DFT results

Task: estimate the PBE0@PBE result for the (110) surface of zinc-blende CdS (F-43m) (10.5 Å film).
Answer: calculated smallest direct gap 3.100 eV
Measurements on bulk CdS (sphalerite, F-43m) find a band gap of 2.42 eV (298 K).

Task: estimate the DFT (LDA) result for a (0 0 1)-oriented surface of orthorhombic hafnium dioxide (HfO$_2$) (Pbca) (slab thickness = 5.1 Å) (remark: doubtful: it includes the strain energy of another functional's geometry).
Answer: surface energy 1.84 J/m²

Q: What does DFT (LDA) give for a (0 1 0)-oriented surface of nisbite (nickel diantimonide) (slab thickness = 15.7 Å)?
A: The density of states within about 0.2 eV of the Fermi level is 0.491 states/eV per atom.

Q: What does DFT-PBEsol give for $\mathrm{Ru_{Ni}}$ in cubic Ni$_3$CoSi$_8$ (Pm-3m) (1 in every 12 substituted) (remark: doubtful)?
A: The substitution energy is -0.49 eV.